Calculated properties

Ge(100)-(2×1), with one H on each dimer atom, Cl atom (bonded to Ge of the surface; one of 2 alike) of reacted Cl2 (split into 2 × Cl (on Ge)), coverage 0.78 per nm² by r2SCAN ΔSCF on r2SCAN+rVV10 geometries (remark: not checked against measurements; other products may be lower) => Cl 2p3/2 core-level shift (CLS) from Cl bonded to Cl in the free Cl2 molecule -4.73 eV, initial-state part of the Cl 2p3/2 XPS chemical shift relative to chlorine bonded to one neighboring chlorine in Cl2 vapor -2.05 eV, final-state contribution to the Cl 2p3/2 core-level shift relative to Cl bonded to Cl in gas-phase Cl2 -2.68 eV
bare β-Si3N4(10-10), Cl atom (bonded to Hf; one of 2 alike) of intact adsorbed HfCl4, coverage 0.76 per nm² by HSE06 ΔSCF on r2SCAN+rVV10 geometries (remark: not checked against measurements; partly dissociated, with a bond stretched by over 18%; at best metastable, as a reacted form is lower) => Cl 2p3/2 binding energy shift relative to Cl bonded to Hf in gas-phase HfCl4 -1.03 eV
bare, unpassivated (101) surface of the anatase polymorph of TiO2, Cl atom (in Cl2HSi; bonded to Si, and to Ti of the surface; one of 2 alike) of reacted SiHCl3 (split into Cl2HSi (on O and Ti) and Cl (on Ti)), surface coverage 0.86 nm⁻² by PBEsol ΔSCF on r2SCAN+rVV10 geometries (remark: not checked against measurements; other products may be lower) => Cl 2p3/2 binding energy shift relative to Cl bonded to Si in gas-phase SiHCl3 -1.12 eV
pristine Cu(110), Cl atom (in ClH2Si; bonded to Si) of the adsorbed product of the step SiH2Cl2 → SiH2Cl* + Cl*, surface coverage 0.93 nm⁻² by RPBE ΔSCF on r2SCAN+rVV10 geometries (remark: not checked against measurements; the product may have lower forms) => Cl 2p3/2 binding energy shift relative to Cl bonded to Si in gas-phase SiH2Cl2 (work function of the adsorbate-free surface added) -3.13 eV
fully F-covered Si(111) (one terminal F per top Si), Cl atom (bonded to Si of the surface) of reacted ZrCl4 (split into Cl3FZr (with F from the slab, on F) and Cl (on Si)), surface coverage 0.87 nm⁻² by HSE06 ΔSCF on r2SCAN+rVV10 geometries (remark: not checked against measurements; an idealized termination; other products may be lower) => Cl 2p3/2 binding energy shift relative to Cl bonded to Zr in gas-phase ZrCl4 -0.59 eV
pristine Ir(111), Cl atom (bonded to P; one of 3 alike) of intact adsorbed PCl3, surface coverage 0.98 nm⁻² by r2SCAN ΔSCF on r2SCAN+rVV10 geometries (remark: not checked against measurements; at best metastable, as a reacted form is lower) => Cl 2p3/2 binding energy shift relative to Cl bonded to P in gas-phase PCl3 (work function of the adsorbate-free surface added) -1.62 eV, Cl 2p3/2 BE shift, initial-state part (adsorbate-free surface WF added, reference: Cl bonded to P in gas-phase PCl3) 0.80 eV, Cl 2p3/2 BE shift due to final-state effects, referenced to Cl bound to P in PCl3 vapor (WF of the adsorbate-free surface added to the BE) -2.42 eV
clean m-ZrO2(-111), Cl atom (bonded to Cl, and to Zr of the surface) of intact adsorbed Cl2, surface coverage 0.75 nm⁻² by PBEsol ΔSCF on r2SCAN+rVV10 geometries (remark: not checked against measurements; at best metastable, as a reacted form is lower; less sure, as electrons probably drifted into a level that the hole pulls down) => Cl 2p3/2 core-level shift (CLS) from Cl bonded to Cl in the free Cl2 molecule -1.86 eV
clean m-HfO2(-111), Cl atom (in Cl5W; bonded to W; Cl-W 2.34 Å) of reacted WCl6 (split into Cl5W (on Hf and O) and Cl (on Hf)), surface coverage 0.76 nm⁻² by r2SCAN ΔSCF on r2SCAN+rVV10 geometries (remark: not checked against measurements; other products may be lower; less sure, as electrons probably drifted into a level that the hole pulls down) => Cl 2p3/2 binding energy shift relative to Cl bonded to W in gas-phase WCl6 -1.96 eV, screening contribution to the Cl 2p3/2 binding energy shift with respect to Cl bound to W in gaseous WCl6 -0.83 eV